[HSE06] β-trisilicon tetranitride, Ir_i, charge +1, spin 1, about S6 symmetry, nucleus: N with 3 Si at 1.76 Å and 1 Ir at 2.46 Å, 2.46 Å from the atom with the most spin, mean of 6 alike: smallest-magnitude principal value of the ¹⁴N hyperfine tensor = 7.27 MHz, ¹⁴N A-tensor eigenvalue of intermediate magnitude = 7.30 MHz, ¹⁴N hyperfine A-tensor eigenvalue with the largest absolute value = 13.3 MHz, core-polarization contribution to the ¹⁴N isotropic hyperfine coupling constant = -1.61 MHz
[ωB97M-V/SMD//B3LYP-D4] fourth transition state in the aqueous cleavage of the Si-Si bond of SiF3-SiH2F (a cluster model of silicon) by HF2⁻, 3 further explicit waters, etchant at 1 mol/L, associative path; at this point: Si-Si breaks and H transfer: Si-Si WBO (bond to leaving group) = 0.18, q_IAO(central Si) = 2.01 e, IAO atomic charge on the departing Si atom = 0.34 e
[r2SCAN] In-Zn-O in the amorphous phase (In:Zn at. ratio 1:3), In atom (bonded to 6 O; 2.73 Å from the defect) at an O vacancy holding two H (charge +2; as one H on metal and a hydroxyl; the missing O was bonded to 1 In and 3 Zn; nearest metals In at 1.9 Å, Zn at 2.2 Å, Zn at 2.2 Å, Zn at 2.3 Å and In at 3.3 Å) (remark: not checked against measurements; a learned potential made the glass; without the cell's charged background, about 0.2 eV higher per unit of positive charge; with the core hole its sign may differ): initial-state ΔBE(In 1s) vs. the In mean in the defect-free film = -0.12 eV, change in the atom's initial-state In 1s binding energy on introducing the defect = 0.58 eV
[r2SCAN-D4//ωB97X-D3(BJ)] gas-phase dissociative ionization e⁻ + Ga(NH2)(NHtBu)2 → Ga(NHtBu)2⁺ + NH2 + 2 e⁻ (remark: not checked against measurements): Eth (thermochemical, 0 K) = 9.38 eV
[DD-PBE0 on HSE06 geometries] C [Fd-3m], Mg on C's site next to O on C's site, charge +1, spin 3/2, about Cs symmetry (remark: the ground state is unsure): summed spin population Σρ(C) = 2.77 electrons, summed spin population Σρ(Mg) = 0.13 electrons, summed spin population Σρ(O) = 0.10 electrons
[harmonic transition-state theory on RPBE//rev-vdW-DF2] decomposition of adsorbed Zn(C2H5)2 to adsorbed Zn(C2H5) and adsorbed C2H5 on Mo(110) with 10.7 preadsorbed F atoms per nm², 1.12 nm² cell (remark: the layer has a lower arrangement that the search missed; the layer rearranges into a higher form than its reference, and a lower one may exist; any barrier to entering the layer is left out; no saddle, as the path falls straight to the products; may be too fast, as any rise to the separated fragments isn't counted): log10(reaction probability per collision from the gas) at 300 °C, site blocking by the layer ignored = -8.4
[r2SCAN ΔSCF on r2SCAN+rVV10 geometries] bare β-Ga2O3(010), F atom (in F3Si; bonded to Si; one of 2 alike) of reacted SiF4 (split into F3Si (on Ga and O) and F (on Ga)), coverage 0.73 per nm² (remark: its lab check passed, but had no case like this; the surface is metastable, as it has a lower form; other products may be lower): BE(F 1s) relative to E_vac of the surface prior to adsorption (single-line experimental calibration) = 693.37 eV
[rev-vdW-DF2] α-cristobalite SiO2(101) surface with 4.9 single silanol groups per nm², band of the O-H stretch of weakly hydrogen-bonded OH bonded to Si (the lower in wavenumber of 2 such; one mode per cell) at the reacting site after the step O-SiMe3* + [AlMe2(OiPr)]2 → O-Al2Me3(OiPr)2* + SiMe4 (earlier: SiMe3(NMe2) binds at O-H and loses NMe2 as HNMe2), 1.6 nm² cell (remark: the product may have lower forms): average length of the stretching bonds = 0.977 Å